Calculated properties

Mg4La4N4S3O in Cm | PBEsol (remark: doubtful: the cell and its end members may not have kept one structure) | energy of mixing from MgLaNO and MgLaNS in the Pmc21 structure 72.31 meV/atom
post-titanite CaGe2O5, Ge-site Nb (6-fold site), 1/8 substitution | SCAN+rVV10 | net spin moment of the cell 1 μB | largest spin moment on one atom 0.728 μB
tetragonal Co5Pd3 in I4/mmm, Co-site Ni (next to 8 Co and 4 Pd), dopant: Ni, 20% | HSEsol | density of states within about 0.4 eV of the Fermi level 0.397 states/eV per atom | spin polarisation near the Fermi level -48.84 % | net spin moment of the cell 10.18 μB | largest spin moment on one atom 2.267 μB
tetragonal TaNb2CrN2 in P4/nmm, (100) face, 9.2 Å thick layer | MACE-MPA-0 (machine-learned potential) | surface energy 2.22 J/m²
monoclinic NbW4S10 in Cm, 2D form, number of layers: 2 | HSE12s | density of states within about 0.2 eV of the Fermi level 0.204 states/eV per atom
monoclinic ZrNi3Ge2Si2 in Pm, neutral Ge monovacancy (6-fold site), 32-atom supercell, referenced to the pure elements | HSE06 (remark: doubtful: it includes the strain energy of another functional's geometry) | defect formation energy 0.49 eV
tetragonal W5RuIr4 in P4/mmm, (101) face, 10.9 Å thick layer | optB88-vdW (remark: doubtful: it includes the strain energy of another functional's geometry) | surface energy 3.48 J/m²
trigonal AgAlS2 in P3m1 | LDA | theoretical widest gap near the Fermi level 1.718 eV | theoretical gap between filled and empty levels 1.718 eV [measured: AgAlS2 (chalcopyrite, I-42d): band gap = 3.13 eV]
monoclinic Sr3Al2Sn4 in C2/m | HSE06 | density of states within about 0.4 eV of the Fermi level 0.124 states/eV per atom
In7N2P3As2 in P1 | r²SCAN | lattice constant a 4.035 Å | lattice constant b 6.967 Å | lattice constant c 12.01 Å
tetragonal MgZr2Mo in P4/mmm, (110) face, 9.6 Å thick layer | HSE06 | work function 4.15 eV
monoclinic CsNaPtAs2 in C2/c, neutral Na monovacancy, 30-atom supercell, referenced to the pure elements | HSE06 (remark: doubtful: it includes the strain energy of another functional's geometry) | defect formation energy 1.62 eV
trigonal InSbSe3 in P3m1, 2D form, number of layers: 3 | r2SCAN+D3(BJ)-ATM | cleavage energy 0.30 J/m²
V2Bi in I4/mmm | PBEsol | volume 18.0 Å³ per atom
tetragonal RaFAt in P4/nmm | HISS | theoretical smallest direct gap 4.376 eV
tetragonal Cs2AgPbCl6 in I4/mmm, neutral Cs monovacancy, 40-atom simulation cell | BEEF-vdW | density of states within about 0.4 eV of the Fermi level 0.179 states/eV per atom